DFT results

compound	space group	system	theory	remark	result
periclase (MgO)	-	Pt at an interstitial site	DFT-HSE06	a lower state may be missing; the guest may have taken a host atom's site; spin-orbit coupling matters here, and is left out; less sure for a partly filled d or f shell; the host's gap may be too narrow; this method missed its lab check	(4+/2+) defect level above the top of the valence band 0.76 eV; (4+/2+) defect level below the bottom of the conduction band 5.78 eV
rutile SnO2	#136	Ga replacing Sn, charge +1, spin 1, about C2v symmetry, nucleus: Ga with 6 O at 1.90 to 2.21 Å, part of the defect, 2.21 Å from the atom with the most spin	r²SCAN on HSE06 geometries	-	e²qQ/h for ⁶⁹Ga 24.1 MHz; N↑ − N↓ in the atom's Voronoi cell -0.013 electrons
rhombohedral AlLaO3	-	F–H defect pair (F_O–H_i), charge-state-specific ground-state geometry	DFT-r2SCAN	rough, as the host's stress is far from linear; the pair may not be bound; not checked against measurements	relaxation volume ΔV_rel of the +2 charge state, Fermi energy at the valence band edge 5.2 Å3; Ω_rel for q = +2 with E_F at the conduction-band minimum 3.3 Å3; biaxial strain coefficient of the formation energy ((001) plane, tensile strain positive) in charge state +2, Fermi energy at the valence-band maximum -105 meV/%; dE_f/dε for uniaxial stress ∥ [100] (ε > 0 in tension, q = +2, E_F = E_VBM, min. over orientations) -66 meV/%; maximum strain derivative of the defect formation energy over orientations, uniaxial tension along [100], charge state +2, Fermi level at the VBM 45 meV/%
gas-phase reaction [ZnMeCl]2 → 2 ZnMeCl	-	-	PBE0-D3(BJ)	not checked against measurements	Δ_dissH(298 K) 65.7 kJ mol⁻¹; entropy of reaction at 298 K and 1 bar 115 J/(mol K)
the gas-phase ion-pair formation e⁻ + AsH(NMe2) → As(NMe2)⁺ + H⁻ + e⁻	-	-	B2GP-PLYP-D3(BJ)//ωB97X-D3(BJ)	not checked against measurements; spin-contaminated	0 K thermochemical threshold energy 9.17 eV
amorphous InGaZnO_x (In/Ga/Zn molar ratio 1/1/2)	-	O atom (neighbours Ga at 1.86 Å (which has 4 O), Zn at 1.97 Å (4 O), In at 2.04 Å (5 O); 3.13 Å from the defect) at an O vacancy (charge 0; the missing O was bonded to 1 In and 2 Ga; nearest metals Ga at 1.5 Å, Ga at 1.6 Å, In at 2.3 Å, Zn at 3.1 Å and Ga at 3.4 Å)	DFT-r2SCAN	not checked against measurements; a learned potential made the glass; with the core hole its sign may differ	O 1s BE shift (initial state only) vs. mean O BE of the defect-free film 0.15 eV; change in the atom's initial-state O 1s binding energy on introducing the defect 0.25 eV
diamond-cubic Ge	#227	substitutional Ni, spin magnetic moments of 1 and 2 μB in charge states -1 and -2, respectively	HISS	the spin is unsure; such values missed their lab check	Franck–Condon relaxation energy in charge state -1 after a vertical transition from charge state -2 0.08 eV; S_HR in charge state -1, from the geometry of charge state -2 6.7; effective vibrational quantum ħΩ at charge -1 along the generalized coordinate Q between charge states -1 and -2 11 meV; Franck–Condon relaxation energy in charge state -2 after a vertical transition from charge state -1 0.09 eV; S_HR in charge state -2, from the geometry of charge state -1 8.4; effective vibrational quantum ħΩ at charge -2 along the generalized coordinate Q between charge states -1 and -2 11 meV
amorphous SiO2 surface with an OH density of 4.1 nm⁻²	-	GeCl4 adsorbed, cell footprint 1.45 nm²	transition-state theory on ωB97M-V//r²SCAN+rVV10	not checked against measurements; one patch of a glass that a learned potential made; the reference surface relaxed to a lower form; the slab has a lower form	Arrhenius activation energy of molecular desorption at 250 °C 0.53 eV; log10 of the rate constant for non-dissociative desorption in s⁻¹ at 150 °C 9.6; log10 of the rate constant for non-dissociative desorption in s⁻¹ at 250 °C 10.9; log10 of the rate constant for non-dissociative desorption in s⁻¹ at 350 °C 11.7; log10 of the rate constant for non-dissociative desorption in s⁻¹ at 450 °C 12.2
2H-WS2	P63/mmc	Hf on W's site	DD-RSH-CAM	-	q_max (stable charge states) 0.00 e; lower limit of the stable charge states -2 e
the reactant complex of the gas-phase reaction MoOCl4 + Si(OCH3)(OSiH3)3 → MoO(CH3O)Cl3 + SiCl(OSiH3)3	-	singlet; second reactant: a molecular model of a methoxy group; surface modeled: silica	PW6B95-D3(BJ)//ωB97X-D3(BJ)	not checked against measurements	relative enthalpy ΔH at 298 K (isolated reactants taken as zero) -68.6 kJ mol⁻¹
HfSiO4	#141	W at an interstitial site, most stable configuration on the diffusion path	DFT-HSE06	the supercell may bias an open shell's anisotropy; not checked against measurements	lowest eigenvalue of the elastic dipole tensor in charge state +2, with the Fermi level at the VBM (positive for lattice expansion) 14.0 eV; second-largest principal value of the elastic dipole tensor P_ij at q = +2 with the Fermi level at the valence band edge (positive sign for expansion) 14.1 eV; highest principal component of the elastic dipole tensor, P_max (charge state +2, Fermi level at the valence band maximum, positive for expansion of the host) 27.3 eV
monoclinic (P21/c) HfO2 with Er on 18.8% of the cation sites and compensating vacancies on 4.69% of the O sites	-	stress-free, one quasi-random Hf26Er6O61 cell	DFT-HSE06	-	direction-averaged clamped-strain static permittivity 16.3; lowest principal low-frequency permittivity at constant strain, electronic plus ionic 14.6; intermediate principal component of the static permittivity tensor (clamped) 16.7; maximum principal value of the clamped static dielectric tensor (constant strain) 17.6